{"compound": "Al2NP", "space_group": "P3m1", "system": "Se substituting for P, 1 in 9", "method": "PBE", "remark": "doubtful: it includes the strain energy of another functional's geometry", "energy of substitution [eV]": 0.26}
{"compound": "Hf₃ZrN₄Cl₄", "space_group": "Cm", "system": "atomically thin sheet, 2 monolayers", "method": "optB88-vdW", "electron effective mass m* [m_e]": 0.62}
{"compound": "Ta₃NbS₈", "space_group": "Cm", "system": "V_S (q = 0) (site 4 of 4), 24 atoms/cell", "method": "PBE+D3(BJ)", "remark": "doubtful", "DOS near E_F (about ±0.4 eV) [states/eV per atom]": 0.515}
{"compound": "rock-salt InP", "space_group": "Fm-3m", "system": "(110) surface, 3.9 Å film", "method": "revPBE", "DOS near E_F (about ±0.2 eV) [states/eV per atom]": 0.226}
{"compound": "Te₅Se₃", "space_group": "Pm3̄m", "method": "LDA", "remark": "doubtful: it includes the strain energy of another functional's geometry", "heat of formation [eV/atom]": 0.04}
{"compound": "(110) RuCuAl surface", "space_group": "F4̄3m", "system": "6.0 Å thick film", "method": "PBEsol", "E_vac − E_F [eV]": 4.51}
{"compound": "SiGe", "space_group": "Cm", "system": "neutral Si vacancy (site 2 of 6), 36-atom cell, Ge-rich", "method": "PBE", "formation energy E_f [eV]": 2.76}
{"compound": "CuZn2As2O8", "space_group": "P-1", "system": "(001) surface, 12.6 Å film", "method": "PBEsol", "surface formation energy [J/m2]": 0.29}
{"compound": "(112̄0) CaGa₂As₂ surface", "space_group": "R3̄m", "system": "8.1 Å thick film", "method": "PBEsol", "ionisation energy [eV]": 3.75}
{"compound": "Pd", "system": "(10-10) film, about 9 Å thick, with Cu for the outermost Pd", "method": "r2SCAN", "E_vac − E_F [eV]": 4.77}
{"compound": "BaSrIn₂O₅", "space_group": "Cm", "method": "SevenNet-0 (machine-learned potential)", "heat of formation [eV/atom]": -2.11}
{"compound": "ZrTiSeS₃", "space_group": "Amm2", "method": "MACE-MPA-0 (machine-learned potential)", "remark": "doubtful: the cell and its end members may not have kept one structure", "mixing enthalpy with respect to Cmmm ZrTiS₄ and Cmmm ZrTiSe₄ [meV per atom]": -8.733}